{"compound": "amorphous InGaZnO4 (cooled at 3 K/ps)", "system": "Ga atom (with a share of the trapped electrons; neighbours O at 1.90, 1.91 and 1.93 Å; nearest metal Zn at 2.38 Å; 2.76 Å from the defect) at interstitial H (charge -1; as a hydroxyl; nearest metals Zn at 2.5 Å, Ga at 2.7 Å, Ga at 2.8 Å, Zn at 2.8 Å and In at 2.9 Å)", "method": "r²SCAN ΔSCF", "remark": "not checked against measurements; a learned potential made the glass; metals trap two of the electrons, and in HSE06 such forms are almost never as stable as charge +1; without the cell's charged background, about 0.2 eV higher per unit of positive charge", "Ga 2p BE shift vs. mean Ga BE of the defect-free film [eV]": -0.69}
{"compound": "β-gallium(III) oxide", "space_group": "C2/m", "system": "vacancy on the O sublattice, charge +2, on the Ga site with 4 O at 1.84 to 1.87 Å and the O site with 4 Ga at 1.87 to 2.08 Å, atom: Ga with 5 O at 1.85 to 2.04 Å, 2.2 Å from the defect", "method": "HSE06 ΔSCF on r²SCAN geometries", "remark": "such values missed their lab check, which had only other elements", "Ga 2p core-level shift relative to the same site in the perfect crystal [eV]": 1.03, "Ga 2p core-level binding energy shift relative to the average over Ga sites in the perfect crystal [eV]": 0.99}